Simulation summary

| Compound | Symmetry | Case | observed | Method | Remark | Result |
|---|---|---|---|---|---|---|
| 3R-MoS2 | R3m | sheet, 2 layers | - | HSE06@PBE | - | calculated energy gap 1.74 eV |
| (11-20) CaCd2As2 surface | P-3m1, No. 164 | 4.5 Å thick | - | HSE06@PBE | - | EA 3.48 eV |
| FePt2Ni | P4/mmm, No. 123 | neutral Pt vacancy defect, 32-atom cell, chemical potentials of the pure elements | - | PET-OMat-S (machine-learned potential) | - | ΔEf 1.94 eV |
| Ge3Si3N8 | P31c, No. 159 | Sn dopant on a Si site, site fraction 1/6 | - | DFT (PBE) | - | substitution energy E_sub 3.95 eV |
| Al3In3Ga2P2As6 | Pm, No. 6 | - | - | r2SCAN meta-GGA | doubtful: it includes the strain energy of another functional's geometry | In3GaPAs3–Al3GaPAs3 mixing energy (Pm endmembers as reference) 9.197 meV/atom |
| GaSb | - | (10-10) surface slab, around 11 angstroms thick, outermost antimony swapped out for phosphorus | - | DFT (PBEsol) | - | EA 4.56 eV |
| AlF3 | Pm-3m, No. 221 | neutral H interstitial, periodic cell with 32 atoms | undoped AlF3 (R-3c): band gap = 11.0 eV (approximate value) | HSE06@PBE | - | calculated widest band gap in the vicinity of the Fermi level 6.116 eV; calculated energy separation between the highest filled and lowest empty states 6.116 eV; total spin magnetic moment of the cell 1 μB; largest local magnetic moment (spin contribution) 0.273 μB |
| GaBSb2 | R3m | neutral Sb vacancy (next to 3 B and 1 Ga), 28-atom cell | - | DFT (PBEsol) | - | DOS near EF (about ±0.4 eV) 0.170 states/eV per atom |
| K2RhF6 | P-3m1, No. 164 | neutral K vacancy defect, periodic cell with 27 atoms | - | vdW-DF-C09 | - | DOS near EF (about ±0.4 eV) 0.551 states/eV per atom; spin polarisation near the Fermi level -66.89 %; total spin magnetic moment of the cell 4 μB; largest local magnetic moment (spin contribution) 0.810 μB |
| Ta | - | (111) surface slab, around 13 angstroms thick, outermost tantalum swapped out for gold | - | DFT (PBE) | - | work function φ 4.55 eV |
| CdI2-type FeBr2 | - | - | ordered moment = 4.2 μB (for Fe, 4.2 K) | DFT-LDA | - | DOS near EF (about ±0.2 eV) 1.008 states/eV per atom; mean Fermi speed 1.101 10⁵ m/s; spin polarisation near the Fermi level -100 %; largest local magnetic moment (spin contribution) 3.338 μB |
| Zr2CSi | Pmc21, No. 26 | - | - | r²SCAN+SOC | - | DOS near EF (about ±0.4 eV) 0.283 states/eV per atom |
| AgCuNiSn | F-43m, No. 216 | Al dopant on a Sn site, site fraction 1/8 | - | DFT (PBEsol) | - | DOS near EF (about ±0.4 eV) 0.398 states/eV per atom |
| Sb4STe5 | P1, No. 1 | Cl dopant on a Te site (site 3 of 5), site fraction 1/15 | - | PET-OMAD-S+D3(BJ) (machine-learned potential) | - | substitution energy E_sub -0.50 eV |
| K | - | (0001) surface slab, around 8 angstroms thick, outermost potassium swapped out for rubidium | - | r²SCAN+D3(BJ) | - | work function φ 2.29 eV |
| Bi2Sb2STe2Se3 | Cm, No. 8 | - | - | PBE+D3(BJ) | - | mean Te–neighbor distance (3 nearest neighbors) 3.004 Å; mean Se–neighbor distance (3 nearest neighbors) 2.889 Å |